Simulation summary

* InGaZnO₄ (amorphous), O atom (bonded to 1 In, 1 Ga and 1 Zn; 3.64 Å from the defect) at an O vacancy holding one H (charge -1; as H on metal; the missing O was bonded to 2 Ga and 1 Zn; nearest metals Ga at 1.4 Å, Zn at 1.9 Å, Ga at 2.3 Å, Ga at 3.0 Å and Zn at 3.4 Å): DFT-r2SCAN (remark: such values missed their lab check; a learned potential made the glass; it may ionize in a larger cell; metals trap two of the electrons, and in HSE06 such forms are almost never as stable as charge +1) C_Q (e²qQ/h) of ¹⁷O 3.54 MHz, electric-field-gradient (EFG) asymmetry η 0.45
* Ga₂O₃ (amorphous), O atom (bonded to 4 Ga; 3.90 Å from the defect) at an O vacancy (charge +2; the missing O was bonded to 4 Ga; nearest metals Ga at 2.1 Å, Ga at 2.2 Å, Ga at 2.3 Å, Ga at 2.5 Å and Ga at 3.4 Å): LAK on r²SCAN geometries (remark: such values missed their lab check; a learned potential made the glass) C_Q (e²qQ/h) of ¹⁷O 3.38 MHz
* amorphous In-Ga oxide (In:Ga = 1:5), O atom (bonded to 1 In and 2 Ga; 2.38 Å from the defect) at an O vacancy holding one H (charge -1; as H on metal; the missing O was bonded to 1 In and 2 Ga; nearest metals Ga at 1.7 Å, In at 1.8 Å, Ga at 2.2 Å, Ga at 3.2 Å and Ga at 3.3 Å): DFT-r2SCAN (remark: such values missed their lab check; a learned potential made the glass; metals trap two of the electrons, and in HSE06 such forms are almost never as stable as charge +1) C_Q (e²qQ/h) of ¹⁷O 5.09 MHz, electric-field-gradient (EFG) asymmetry η 0.63
* amorphous mixed oxide of indium, gallium and zinc in the atomic proportions 2:1:3, O atom (of a hydroxyl; neighbours Zn at 1.93 Å (which has 4 O), Zn at 2.08 Å (5 O), Zn at 2.14 Å (5 O); H at 0.976 Å; 0.98 Å from the defect) at interstitial H (charge -1; as a hydroxyl; nearest metals Zn at 2.3 Å, Zn at 2.4 Å, Zn at 2.5 Å, Zn at 2.6 Å and In at 2.8 Å): HSE06 on r²SCAN geometries (remark: such values missed their lab check; a learned potential made the glass; metals trap two of the electrons, and in HSE06 such forms are almost never as stable as charge +1; includes a lasting rearrangement of the glass) C_Q (e²qQ/h) of ¹⁷O -5.12 MHz, electric-field-gradient (EFG) asymmetry η 0.39
* amorphous oxide of In and Zn in the atomic ratio 5:1, O atom (of a hydroxyl; neighbours Zn at 1.97 Å (which has 3 O), In at 2.13 Å (6 O), In at 2.36 Å (6 O); H at 1.048 Å; 1.05 Å from the defect) at interstitial H (charge -1; as a hydroxyl; nearest metals Zn at 2.4 Å, In at 2.6 Å, In at 2.6 Å, In at 2.7 Å and In at 2.9 Å): HSE06 on r²SCAN geometries (remark: such values missed their lab check; a learned potential made the glass; metals trap two of the electrons, and in HSE06 such forms are almost never as stable as charge +1; includes a lasting rearrangement of the glass; the sign means little, as η is near 1) C_Q (e²qQ/h) of ¹⁷O 1.63 MHz, electric-field-gradient (EFG) asymmetry η 0.68
* amorphous oxide of Ga and Zn in the atomic ratio 5:1, O atom (bonded to 3 Ga at 1.87 to 1.91 Å), no defects, quench #6: LAK on r²SCAN geometries (remark: such values missed their lab check; a learned potential made the glass) C_Q (e²qQ/h) of ¹⁷O 5.99 MHz
* amorphous mixed oxide of indium, gallium and zinc in the atomic proportions 2:1:1, O atom (bonded to 4 In; 2.87 Å from the defect) at an O vacancy holding two H (charge 0; as two H on metals; the missing O was bonded to 1 In, 2 Ga and 1 Zn; nearest metals Ga at 1.7 Å, Zn at 1.8 Å, In at 2.2 Å, Ga at 3.1 Å and In at 3.7 Å): HSE06 on r²SCAN geometries (remark: such values missed their lab check; a learned potential made the glass) C_Q (e²qQ/h) of ¹⁷O -1.21 MHz
* amorphous In-Zn oxide (In:Zn = 2:1), O atom (bonded to 2 In and 1 Zn at 1.92 to 2.09 Å), defect-free, quenched sample 4: r²SCAN with semicore states (remark: such values missed their lab check; a learned potential made the glass) C_Q (e²qQ/h) of ¹⁷O 5.28 MHz
* amorphous oxide of In and Zn in the atomic ratio 1:1, O atom (bonded to 2 In and 2 Zn; 2.97 Å from the defect) at interstitial H (charge -1; as H on metal; nearest metals Zn at 1.6 Å, Zn at 1.6 Å, In at 2.9 Å, In at 2.9 Å and In at 3.2 Å): HSE06 on r²SCAN geometries (remark: such values missed their lab check; a learned potential made the glass; usually not the lowest form at this charge; includes a lasting rearrangement of the glass) C_Q (e²qQ/h) of ¹⁷O -4.22 MHz
* amorphous mixed oxide of indium, gallium and zinc in the atomic proportions 1:3:2, O atom (bonded to 1 In, 1 Ga and 2 Zn; 2.78 Å from the defect) at an O vacancy (charge +2; the missing O was bonded to 2 Ga and 1 Zn; nearest metals Ga at 1.9 Å, Zn at 2.1 Å, Ga at 2.6 Å, Ga at 3.2 Å and Zn at 3.3 Å): DFT-r2SCAN (remark: such values missed their lab check; a learned potential made the glass) C_Q (e²qQ/h) of ¹⁷O -4.14 MHz, electric-field-gradient (EFG) asymmetry η 0.64
* amorphous mixed oxide of indium, gallium and zinc in the atomic proportions 3:2:1, O atom (bonded to 2 In and 2 Ga; 3.64 Å from the defect) at interstitial H (charge -1; as a hydroxyl; nearest metals Ga at 2.4 Å, In at 2.8 Å, Zn at 2.9 Å, Zn at 3.0 Å and Ga at 3.6 Å): LAK on r²SCAN geometries (remark: such values missed their lab check; a learned potential made the glass; it may ionize in a larger cell; metals trap two of the electrons, and in HSE06 such forms are almost never as stable as charge +1; includes a lasting rearrangement of the glass) C_Q (e²qQ/h) of ¹⁷O 2.13 MHz
* amorphous mixed oxide of indium, gallium and zinc in the atomic proportions 10:1:1, O atom (bonded to 3 In and 1 Ga at 1.86 to 2.36 Å), no defects, quench #5: r²SCAN with semicore states (remark: such values missed their lab check; a learned potential made the glass) C_Q (e²qQ/h) of ¹⁷O 2.41 MHz
* amorphous In-Ga-Zn oxide (In:Ga:Zn = 5:1:6), O atom (bonded to 2 In and 1 Zn; 3.12 Å from the defect) at an O vacancy holding one H (charge -1; as H on metal; the missing O was bonded to 2 In and 1 Ga; nearest metals Ga at 1.6 Å, In at 1.7 Å, In at 2.4 Å, Zn at 3.3 Å and Zn at 3.7 Å): LAK on r²SCAN geometries (remark: such values missed their lab check; a learned potential made the glass; it may ionize in a larger cell; metals trap two of the electrons, and in HSE06 such forms are almost never as stable as charge +1) C_Q (e²qQ/h) of ¹⁷O 5.56 MHz
* amorphous oxide of In and Zn in the atomic ratio 1:2, O atom (bonded to 3 In at 2.04 to 2.10 Å), no defects, quench #5: r²SCAN with semicore states (remark: such values missed their lab check; a learned potential made the glass; the sign means little, as η is near 1) C_Q (e²qQ/h) of ¹⁷O 4.23 MHz
* amorphous mixed oxide of indium, gallium and zinc in the atomic proportions 2:1:2, O atom (bonded to 3 In and 1 Zn; 3.62 Å from the defect) at an O vacancy with one H 3.5 Å away (charge -1; as H on metal; the missing O was bonded to 1 In, 1 Ga and 1 Zn; the metals nearest to the vacant site are Zn at 1.7 Å, In at 1.9 Å, In at 2.4 Å, Zn at 3.3 Å and In at 3.4 Å): HSE06 on r²SCAN geometries (remark: such values missed their lab check; a learned potential made the glass; it may ionize in a larger cell; metals trap two of the electrons, and in HSE06 such forms are almost never as stable as charge +1; the sign means little, as η is near 1) C_Q (e²qQ/h) of ¹⁷O 2.23 MHz
* amorphous oxide of Ga and Zn in the atomic ratio 1:1, O atom (bonded to 1 Ga and 3 Zn at 1.89 to 2.10 Å), no defects, quench #6: LAK on r²SCAN geometries (remark: such values missed their lab check; a learned potential made the glass; the sign means little, as η is near 1) C_Q (e²qQ/h) of ¹⁷O -3.29 MHz
* amorphous mixed oxide of indium, gallium and zinc in the atomic proportions 3:1:1, O atom (bonded to 3 In; 3.93 Å from the defect) at interstitial H (charge -1; as a hydroxyl; nearest metals In at 2.6 Å, Zn at 2.8 Å, In at 2.8 Å, In at 2.9 Å and In at 3.0 Å): DFT-r2SCAN (remark: such values missed their lab check; a learned potential made the glass; it may ionize in a larger cell; metals trap two of the electrons, and in HSE06 such forms are almost never as stable as charge +1; includes a lasting rearrangement of the glass) C_Q (e²qQ/h) of ¹⁷O 5.17 MHz, electric-field-gradient (EFG) asymmetry η 0.46
* amorphous Ga-Zn oxide (Ga:Zn = 1:5), O atom (bonded to 4 Zn; 3.09 Å from the defect) at an O vacancy holding one H (charge +1; as H on metal; the missing O was bonded to 4 Zn; nearest metals Zn at 1.8 Å, Zn at 1.9 Å, Zn at 2.6 Å, Zn at 2.7 Å and Zn at 3.1 Å): HSE06 on r²SCAN geometries (remark: such values missed their lab check; a learned potential made the glass) C_Q (e²qQ/h) of ¹⁷O -2.80 MHz
* amorphous In-Ga oxide (In:Ga = 1:2), O atom (bonded to 1 In and 3 Ga; to 3 Ga without the defect; 2.55 Å from the defect) at an O vacancy (charge 0; the missing O was bonded to 1 In and 2 Ga; nearest metals Ga at 1.6 Å, In at 1.7 Å, Ga at 1.9 Å, Ga at 3.0 Å and Ga at 3.4 Å): HSE06 on r²SCAN geometries (remark: such values missed their lab check; a learned potential made the glass) C_Q (e²qQ/h) of ¹⁷O 5.02 MHz
* amorphous mixed oxide of indium, gallium and zinc in the atomic proportions 1:4:1, O atom (bonded to 1 In, 1 Ga and 1 Zn; 3.85 Å from the defect) at an O vacancy (charge +2; the missing O was bonded to 1 In and 3 Ga; nearest metals Ga at 2.1 Å, Ga at 2.2 Å, Ga at 2.3 Å, In at 2.5 Å and Ga at 3.1 Å): HSE06 on r²SCAN geometries (remark: such values missed their lab check; a learned potential made the glass; includes a lasting rearrangement of the glass) C_Q (e²qQ/h) of ¹⁷O 5.34 MHz
* In₂O₃ (amorphous), O atom (bonded to 4 In; 3.38 Å from the defect) at an O vacancy holding two H (charge +2; as one H on metal and a hydroxyl; the missing O was bonded to 4 In; nearest metals In at 2.1 Å, In at 2.1 Å, In at 2.4 Å, In at 2.6 Å and In at 3.5 Å): DFT-r2SCAN (remark: such values missed their lab check; a learned potential made the glass) C_Q (e²qQ/h) of ¹⁷O -2.40 MHz, electric-field-gradient (EFG) asymmetry η 0.56
* amorphous In-Ga-Zn oxide (In:Ga:Zn = 2:3:1), O atom (bonded to 1 In and 3 Ga at 1.91 to 2.18 Å), defect-free, quenched sample 8: r²SCAN with semicore states (remark: such values missed their lab check; a learned potential made the glass) C_Q (e²qQ/h) of ¹⁷O -2.84 MHz
* amorphous oxide of Ga and Zn in the atomic ratio 2:1, O atom (bonded to 2 Ga and 1 Zn; to 2 Ga and 2 Zn without the defect; 2.90 Å from the defect) at an O vacancy (charge 0; the missing O was bonded to 3 Ga; nearest metals Ga at 1.6 Å, Ga at 1.7 Å, Zn at 3.4 Å, Zn at 3.4 Å and Ga at 3.5 Å): HSE06 on r²SCAN geometries (remark: such values missed their lab check; a learned potential made the glass; includes a lasting rearrangement of the glass) C_Q (e²qQ/h) of ¹⁷O 4.26 MHz
* amorphous oxide of In and Zn in the atomic ratio 1:3, O atom (bonded to 3 In; 3.33 Å from the defect) at an O vacancy holding two H (charge 0; as two H on metals; the missing O was bonded to 3 In and 1 Zn; nearest metals In at 1.7 Å, Zn at 2.3 Å, In at 2.4 Å, In at 2.7 Å and In at 3.6 Å): HSE06 on r²SCAN geometries (remark: such values missed their lab check; a learned potential made the glass) C_Q (e²qQ/h) of ¹⁷O 5.06 MHz
* amorphous oxide of In and Ga in the atomic ratio 2:1, O atom (bonded to 3 In and 1 Ga at 2.00 to 2.20 Å), no defects, quench #6: LAK on r²SCAN geometries (remark: such values missed their lab check; a learned potential made the glass) C_Q (e²qQ/h) of ¹⁷O -1.64 MHz
* amorphous oxide of In and Ga in the atomic ratio 3:1, O atom (bonded to 4 In at 2.07 to 2.29 Å), no defects, quench #8: r²SCAN with semicore states (remark: such values missed their lab check; a learned potential made the glass) C_Q (e²qQ/h) of ¹⁷O 2.14 MHz
* amorphous mixed oxide of indium, gallium and zinc in the atomic proportions 1:1:2, O atom (bonded to 1 In and 2 Ga; 2.84 Å from the defect) at an O vacancy with one H 2.1 Å away (charge -1; as H on metal; the missing O was bonded to 1 Ga and 3 Zn; the metals nearest to the vacant site are Ga at 1.5 Å, Zn at 1.7 Å, Zn at 1.8 Å, Zn at 2.0 Å and Zn at 3.3 Å): DFT-r2SCAN (remark: such values missed their lab check; a learned potential made the glass; it may ionize in a larger cell; metals trap two of the electrons, and in HSE06 such forms are almost never as stable as charge +1) C_Q (e²qQ/h) of ¹⁷O 5.67 MHz, electric-field-gradient (EFG) asymmetry η 0.29
* amorphous In-Ga-Zn oxide (In:Ga:Zn = 1:2:1), O atom (bonded to 4 In at 2.10 to 2.23 Å), defect-free, quenched sample 5: r²SCAN with semicore states (remark: such values missed their lab check; a learned potential made the glass) C_Q (e²qQ/h) of ¹⁷O -2.32 MHz
* amorphous mixed oxide of indium, gallium and zinc in the atomic proportions 1:1:4, O atom (bonded to 1 In, 1 Ga and 2 Zn; 2.47 Å from the defect) at an O vacancy holding one H (charge +1; as H on metal; the missing O was bonded to 2 Ga and 2 Zn; nearest metals Ga at 1.8 Å, Ga at 1.9 Å, Zn at 2.5 Å, Zn at 2.7 Å and Zn at 3.3 Å): DFT-r2SCAN (remark: such values missed their lab check; a learned potential made the glass; includes a lasting rearrangement of the glass) C_Q (e²qQ/h) of ¹⁷O -2.63 MHz, electric-field-gradient (EFG) asymmetry η 0.83
* amorphous mixed oxide of indium, gallium and zinc in the atomic proportions 4:2:3, O atom (neighbours Ga at 1.97 Å (which has 6 O), In at 2.09 Å (4 O), In at 2.09 Å (5 O); 3.55 Å from the defect) at an O vacancy holding one H (charge -1; as H on metal; the missing O was bonded to 1 In, 1 Ga and 2 Zn; nearest metals Ga at 1.7 Å, Zn at 1.9 Å, Zn at 1.9 Å, In at 2.6 Å and Ga at 3.2 Å): DFT-r2SCAN (remark: such values missed their lab check; a learned potential made the glass; metals trap two of the electrons, and in HSE06 such forms are almost never as stable as charge +1) C_Q (e²qQ/h) of ¹⁷O 5.59 MHz, electric-field-gradient (EFG) asymmetry η 0.47
* amorphous oxide of In and Ga in the atomic ratio 1:1, O atom (bonded to 4 In at 2.07 to 2.25 Å), no defects, quench #8: r²SCAN with semicore states (remark: such values missed their lab check; a learned potential made the glass; the sign means little, as η is near 1) C_Q (e²qQ/h) of ¹⁷O 2.61 MHz
* amorphous mixed oxide of indium, gallium and zinc in the atomic proportions 4:1:1, O atom (bonded to 3 In and 1 Zn at 2.12 to 2.15 Å), no defects, quench #5: LAK on r²SCAN geometries (remark: such values missed their lab check; a learned potential made the glass) C_Q (e²qQ/h) of ¹⁷O 2.25 MHz